## CHC(C)C(CH3)CO* → CCC(CH3)CO* + CH* on Ru(10-15)
RPBE//rev-vdW-DF2 results
remark: not checked against measurements
reaction energy E_rxn, non-interacting separate adsorbates: 0.00 eV

## decomposition of adsorbed Al(acac)I2 to adsorbed AlI2 and an adsorbed acetylacetonate ligand on the Al/Co-terminated (110) surface of CoAl, acac: acetylacetonate
optB88-vdW//rev-vdW-DF2 results
remark: this method puts whole depositions too far uphill; an adsorbate has partly split; a bond is so stretched that an adsorbate may be little more than its pieces
reaction energy E_rxn, non-interacting separate adsorbates: 0.96 eV

## the reaction HCO* → CO* + H* on Si-terminated hexagonal MoSi2(10-11)
rev-vdW-DF2 results
remark: not checked against measurements
reaction energy E_rxn, non-interacting separate adsorbates: -0.05 eV

## RuAl(110) with 4.0 Br per nm² on its terrace, etch step *AlBr + *Br → AlBr2(g) (the Al is an adatom, and takes Br from the terrace), 1.00 nm² cell
RPBE//r²SCAN+rVV10 results
remark: not checked against measurements; its electronic state is in doubt; r2SCAN+rVV10's magnetism here may be an artefact
E_rxn to the adsorbed product (lowest-energy configuration found): 0.22 eV

## reaction Mo(cyclo[C(CH2)CHCHCHCHCH])(PhMe)* → Mo(PhMe)* + cyclo[C(CH2)CHCHCHCHCH]* on Mo(110)
rev-vdW-DF2 results
remark: this method puts whole depositions too far uphill
reaction energy E_rxn, non-interacting separate adsorbates: -0.53 eV

## amorphous SiO2 surface with an OH density of 4.1 nm⁻², reaction O-[C6H15Si]* + HfCp(NMe2)3 → O-Hf(C5H5)(NMe2)2* + [C6H15Si]NMe2 (HfCp(NMe2)3 = (cyclopentadienyl)tris(dimethylamido)hafnium) at a full inhibitor layer of butyl(dimethylamino)dimethylsilane (bound by SiMe2(nBu)(NMe2) + H* → SiC6H15* + C2H7N; 2.1 per nm²), 1.45 nm² of surface per supercell
optB88-vdW//r²SCAN+rVV10 results
remark: not checked against measurements; a spectator ligand has slipped on or left its metal; one patch of a glass that a learned potential made; the slab has a lower form
E(adsorbed products) − E(separated reactants): 1.42 eV

## COH(a) → CO(a) + H(a) on the Rh(211) facet
optB88-vdW//rev-vdW-DF2 results
remark: not checked against measurements
reaction energy E_rxn, non-interacting separate adsorbates: -0.95 eV

## amorphous Si3N4 with surface densities of 4.3 NH2 and 4.3 NH per nm², reaction [C6H4N3]* + HfCl4 → Cl* + [C6H4N3]HfCl3 at a full inhibitor layer of benzotriazole (bound by benzotriazole + NH2* → C6H4N3* + NH3; 3.4 per nm²), less one molecule per cell,, 1.16 nm² of surface per supercell
rev-vdW-DF2//r²SCAN+rVV10 results
remark: not checked against measurements; its edge-sharing tetrahedra may be unusually reactive; one patch of a glass that a learned potential made; the slab has a lower form
E(adsorbed products) − E(separated reactants): -0.74 eV
reaction energy from the separated reactants to the separated products: 0.26 eV

## CH3OH* → CH3* + OH* on Ni(111)
RPBE//rev-vdW-DF2 results
remark: not checked against measurements
reaction energy E_rxn, non-interacting separate adsorbates: -0.25 eV

## (3 NH2 + 1 NH3) per 4 top Al atoms on AlN(0001), reaction N-H* + Ru(EtCp)2 → N-Ru(EtCp)* + EtCpH (Ru(EtCp)2 = bis(ethylcyclopentadienyl)ruthenium), 1.00 nm² of surface per supercell
r²SCAN+rVV10 results
remark: not checked against measurements; the gaseous product is hardly bound there; the polar slab has an unscreened field
E(adsorbed products) − E(separated reactants): 2.65 eV

## the reaction cyclo[CH(SiCl)CHCHCHCH]* → (Cp)* + SiCl* on Ni/Si-terminated NiSi(010) (axes b < a < c)
optB88-vdW//rev-vdW-DF2 results
remark: not checked against measurements
reaction energy E_rxn, non-interacting separate adsorbates: -0.23 eV

## amorphous HfO2 with 6.7 OH per nm², reaction O-H* + HfCp2Me2 → O-Hf(C5H5)2Me* + CH4 (HfCp2Me2 = bis(cyclopentadienyl)dimethylhafnium) at a full inhibitor layer of acetylacetone (enol) (bound by Hacac + OH* → C5H7O2* + H2O; 3.3 per nm²), 1.19 nm² cell
rev-vdW-DF2//r²SCAN+rVV10 results
remark: not checked against measurements; a spectator ligand has slipped on or left its metal; a surface atom is drawn up, over an unknown barrier; one patch of a glass that a learned potential made
E(adsorbed products) − E(separated reactants): 0.10 eV

## CH2C(a) → CH2(a) + C(a) on the iridium (211) surface
RPBE//rev-vdW-DF2 results
remark: not checked against measurements
reaction energy E_rxn, non-interacting separate adsorbates: 0.04 eV

## surface reaction Ti(CH3CH(CH2)CH3)I3(ads) → TiI3(ads) + CH3CH(CH2)CH3(ads) on Al-terminated γ-TiAl(110)
r²SCAN+rVV10//rev-vdW-DF2 results
remark: this method puts whole depositions too far uphill; the slab's lower magnetic state isn't used
reaction energy E_rxn, non-interacting separate adsorbates: 0.10 eV

## OH* dissociation to H* and O* on the Si-terminated NiSi2(111) surface
rev-vdW-DF2 results
remark: not checked against measurements
reaction energy E_rxn, non-interacting separate adsorbates: 0.78 eV

## CH3(a) → CH2(a) + H(a) on the Pt(111) facet
r²SCAN+rVV10//rev-vdW-DF2 results
remark: not checked against measurements
reaction energy E_rxn, non-interacting separate adsorbates: -0.02 eV

## scission of Ir(CH2CHCH2)2* into Ir(CH2CHCH2)(CH2CHCH)* and H* on the (011) face of IrSi terminated by Si (axes b < a < c)
RPBE//rev-vdW-DF2 results
remark: this method puts whole depositions too far uphill
reaction energy E_rxn, non-interacting separate adsorbates: 0.03 eV

## clean copper (111) surface, reaction MoCp2H2 → MoH(C5H5)2* + H* (MoCp2H2 = bis(cyclopentadienyl)dihydridomolybdenum), 0.88 nm² of surface per supercell
RPBE//r²SCAN+rVV10 results
remark: not checked against measurements
E(adsorbed products) − E(separated reactants): 0.95 eV

## clean tungsten (110) surface, reaction Ru(acac)2(CO)2 → C12H13O6Ru* + H* (by C-H scission; Ru(acac)2(CO)2 = bis(acetylacetonato)dicarbonylruthenium), 1.48 nm² of surface per supercell
rev-vdW-DF2//r²SCAN+rVV10 results
remark: not checked against measurements
E(adsorbed products) − E(separated reactants): -4.55 eV

## the reaction AlCl2* → AlCl* + Cl* on Al/Rh-terminated RhAl(110)
RPBE//rev-vdW-DF2 results
remark: this method puts whole depositions too far uphill
reaction energy E_rxn, non-interacting separate adsorbates: 0.03 eV

## dissociation step c-CH(SiH3)CHCHCHCH(ad) → c-C5H5(ad) + SiH3(ad) on the Si-terminated (011) facet of PtSi (axis convention b < a < c)
RPBE//rev-vdW-DF2 results
remark: not checked against measurements
reaction energy E_rxn, non-interacting separate adsorbates: -0.12 eV

## the reaction SiF2CH3* → CH3* + SiF2* on Si-terminated CoSi2(111)
r²SCAN+rVV10//rev-vdW-DF2 results
remark: not checked against measurements
reaction energy E_rxn, non-interacting separate adsorbates: 0.07 eV

## conversion of adsorbed MoCl4 and adsorbed SiH3 into adsorbed MoCl3 and adsorbed SiH3Cl on Si-terminated Mo3Si(110)
r²SCAN+rVV10//rev-vdW-DF2 results
remark: this method puts whole depositions too far uphill
reaction energy E_rxn, non-interacting separate adsorbates: -0.55 eV

## reaction Ta(HN(CH3)2)(N(CH3)2)3(NH)* → Ta(N(CH3)2)3(NH)* + HN(CH3)2* on N-terminated ε-TaN(10-11)
r²SCAN+rVV10//rev-vdW-DF2 results
remark: this method puts whole depositions too far uphill
reaction energy E_rxn, non-interacting separate adsorbates: -2.34 eV